Simulation summary

Ti4MoNi [P4/mmm] | SevenNet-0 (machine-learned potential) | enthalpy of formation -0.31 eV/atom
Co5Ga [C2/m] | MACE-MPA-0 (machine-learned potential) | enthalpy of formation -0.05 eV/atom
TiSbTe [Immm] | DFT (PBEsol) | enthalpy of formation -0.59 eV/atom
Ru2SbAsS2 [P2_1] | DFT (PBEsol) | enthalpy of formation -0.52 eV/atom